compound  symmetry  theory  computed VBM–CBM gap [eV]
KTlPu2Br8  P2/m  DFT-HSE06  3.12